Computed values

an O vacancy holding two H in amorphous In-Ga-Zn oxide (In:Ga:Zn = 1:3:6) was studied in HSE06 (remark: a learned potential made the glass; not checked against measurements), where its std. dev. over sites of the min. single-hop barrier height, 2 H on metals → H on metal + OH, q = 0 equals 0.41 eV and its standard deviation over sites of the lowest single-hop migration barrier for H moving between metal atoms, charge state 0 equals 0.30 eV.
Within HISS, a V_O+2H complex in a-InGaO (In:Ga = 1:1) (remark: a learned potential made the glass; not checked against measurements) is found to have a std. dev. over sites of the min. single-hop barrier height, 2 H on metals → H on metal + OH, q = 0 of 0.16 eV and a standard deviation over sites of the lowest single-hop migration barrier for H moving between metal atoms, charge state 0 of 0.74 eV.